Calculations on TiAl on a CdSe(0001) substrate with DFT (r2SCAN) yield an interface energy of -0.17 J/m².
With DFT (r2SCAN), we obtain for WB2 on Ge(111) an interface energy of 1.56 J/m².
With DFT (r2SCAN), we obtain for Ti2Pd3 on an O-terminated diamond(111) substrate an interface energy of -6.21 J/m².
Calculations on ScGa3 on β-Ga2O3(001) with DFT (r2SCAN) yield an interface energy of -0.23 J/m².
With DFT (r2SCAN), we obtain for NbCo2 on c-BN(001) an interface energy of 3.63 J/m².
Calculations on HfSi on a Ge(001) substrate with DFT (r2SCAN) yield an interface energy of 1.23 J/m².
With DFT (r2SCAN), we obtain for PtGe on a SiGe(110) substrate an interface energy of 0.38 J/m².
With DFT (r2SCAN), we obtain for YGe on a ZnTe(110) substrate an interface energy of 0.00 J/m².
Calculations on ZrB12 on an AlGaN2(000-1) substrate with DFT (r2SCAN) yield an interface energy of 0.23 J/m².
Calculations on PtCoO2 on a Ge(110) substrate with DFT (r2SCAN) yield an interface energy of -1.33 J/m².
With DFT (r2SCAN), we obtain for Zr2Rh on Cd2SeTe(001) an interface energy of -0.47 J/m².
With DFT (r2SCAN), we obtain for Gd3Si5 on 6H-SiC(0001) an interface energy of 1.73 J/m².
With DFT (r2SCAN), we obtain for LaPt2 on a Ge(110) substrate an interface energy of 0.43 J/m².
With DFT (r2SCAN), we obtain for PtAl2 on 6H-SiC(000-1) an interface energy of 1.99 J/m².
Calculations on LaSi2 on a CdZnTe2(110) substrate with DFT (r2SCAN) yield an interface energy of -0.15 J/m².
Calculations on Mo on a CdSe(0001) substrate with DFT (r2SCAN) yield an interface energy of 1.17 J/m².
With DFT (r2SCAN), we obtain for Rh on an InGaP2(001) substrate an interface energy of -1.06 J/m².
With DFT (r2SCAN), we obtain for ScCu on Si(110) an interface energy of -0.88 J/m².
With DFT (r2SCAN), we obtain for Ta2AlC on Si(001) an interface energy of 0.82 J/m².
Calculations on YPt2 on an AlGaAs2(110) substrate with DFT (r2SCAN) yield an interface energy of 0.47 J/m².
With DFT (r2SCAN), we obtain for PdTe on Si(001) an interface energy of 0.40 J/m².
Calculations on PdSn on an O-terminated diamond(001) substrate with DFT (r2SCAN) yield an interface energy of -1.15 J/m².
Calculations on Ti2Ga3 on a β-Ga2O3(100) substrate with DFT (r2SCAN) yield an interface energy of -0.56 J/m².
With DFT (r2SCAN), we obtain for Zr2Si on Si(110), with segregated Sb an interface energy of 0.82 J/m².
Calculations on MoSi2 on a Si(001) substrate, with interfacial Ti with DFT (r2SCAN) yield an interface energy of 1.42 J/m².
With DFT (r2SCAN), we obtain for Cd on an InAs(110) substrate an interface energy of 0.45 J/m².
With DFT (r2SCAN), we obtain for Ta5B6 on Ga2AsP(001) an interface energy of 1.67 J/m².
With DFT (r2SCAN), we obtain for YPb3 on GaN(10-10) an interface energy of 0.32 J/m².
With DFT (r2SCAN), we obtain for Ru2Si on a Si(001) substrate, with interfacial Ca an interface energy of -0.47 J/m².
With DFT (r2SCAN), we obtain for NbSi2 on a BeTe(001) substrate an interface energy of 1.48 J/m².
With DFT (r2SCAN), we obtain for Pt3Si on an AlN(0001) substrate an interface energy of 1.37 J/m².
Calculations on RhSn on a 4H-SiC(0001) substrate with DFT (r2SCAN) yield an interface energy of 1.38 J/m².